A neutral In vacancy (V_In) in hexagonal zirconium indium aluminum nitride Zr4InAlN2 in P-6m2 (referenced to the elemental phases, 32 atoms per supercell, biaxial ε∥ = -2% in (0001)) was studied in MACE-MPA-0 (machine-learned potential), where its E_form equals 1.61 eV.

A neutral In-on-Al antisite defect (In_Al) (site 1 of 2) in monoclinic indium aluminum phosphide In2Al3P5 in Cm (supercell size: 30 atoms, reference: pure elements) was studied in PET-OMat-S (machine-learned potential), where its E_form equals 0.84 eV.

A neutral C-on-Si antisite defect (C_Si) (site 1 of 2) in 4H-SiC (32-atom supercell, C-rich conditions) was studied in DFT (PBE), where its E_form equals 3.28 eV.

A neutral Se vacancy (next to 3 W) in MoWSe4 in P-6m2 (24-atom cell, from the pure elements) was studied in PBE+D3(BJ), where its E_form equals 3.21 eV.